At the HSE06 hybrid DFT level, AuSb (space group R-3m) shows a density of states within about 0.4 eV of the Fermi level of 0.372 states/eV per atom.

According to HSE03, N_{i}^{0} in Rh4Cu5 (space group I4/mmm) (27-site supercell) has a density of states within about 0.4 eV of the Fermi level of 0.669 states/eV per atom.

At the HSE12s level, Sn2Pt3S3Se7 (space group P3m1) shows a density of states within about 0.4 eV of the Fermi level of 0.069 states/eV per atom.

According to HSE06 hybrid DFT, Hf5ZrTi2N4 (space group P1) has a density of states within about 0.4 eV of the Fermi level of 0.340 states/eV per atom.

According to r2SCAN+D3(BJ), Ca2MgZn4Ge3 (space group P-4m2) has a density of states within about 0.4 eV of the Fermi level of 0.196 states/eV per atom.

At the r2SCAN meta-GGA level, Te substituting for P in Sc2HfP2 (space group P4/mbm) (1 in 16) shows a density of states within about 0.4 eV of the Fermi level of 0.646 states/eV per atom.

According to r2SCAN meta-GGA, In_{Ga} in LaAuGa2 (space group R-3m) (sublattice concentration 1/16) has a density of states within about 0.4 eV of the Fermi level of 0.434 states/eV per atom.

At the optPBE-vdW level, Sc4Pt3Ag (space group R-3m) shows a density of states within about 0.4 eV of the Fermi level of 0.735 states/eV per atom.

According to HSE06 hybrid DFT, CaYAuSn (space group F-43m) has a density of states within about 0.4 eV of the Fermi level of 0.320 states/eV per atom, a shear modulus (Hill average) of 31.75 GPa, a Young's modulus (Hill average) of 80.96 GPa, an elastic constant C11 of 96.72 GPa, an elastic constant C12 of 41.60 GPa and an elastic constant C44 of 34.89 GPa.

At the DFT (PBEsol) level, C_{i}^{0} in Ca4Au5Si3 (space group Cm) (36-site supercell) shows a density of states within about 0.4 eV of the Fermi level of 0.357 states/eV per atom.

At the r2SCAN meta-GGA level, Ru_{Fe} (next to 8 Fe) in Fe6Si (space group R-3m) (sublattice concentration 1/24) shows a density of states within about 0.4 eV of the Fermi level of 0.589 states/eV per atom, a spin polarisation near the Fermi level of -35.32 %, a net spin moment of the cell of 58.39 μB and a largest spin moment on one atom of 2.752 μB.

According to r2SCAN meta-GGA, Hg substituting for In in Mg2InBi (space group Pmmn) (1 in 8) has a density of states within about 0.4 eV of the Fermi level of 0.420 states/eV per atom.

At the BEEF-vdW level, Ni_{Pd} (site 2 of 3) in Ba2Pd4SnSb3 (space group C222) (sublattice concentration 1/12) shows a density of states within about 0.4 eV of the Fermi level of 0.540 states/eV per atom.

According to DFT (PBEsol), Va_{Ru}^{0} in Ta2RuAl3 (space group P63/mmc) (36-site supercell) has a density of states within about 0.4 eV of the Fermi level of 0.648 states/eV per atom.

At the HSE06 hybrid DFT level, Ni substituting for Pd in Pd3Au3Ga2 (space group P-62m) (1 in 9) shows a density of states within about 0.4 eV of the Fermi level of 0.325 states/eV per atom.

According to HSE06 hybrid DFT, Va_{O}^{0} in LaAg2O4 (space group C2/c) (28-site supercell) (remark: doubtful: the run may have ended in a false, metastable or unconverged electronic or spin state) has a density of states within about 0.4 eV of the Fermi level of 0.199 states/eV per atom.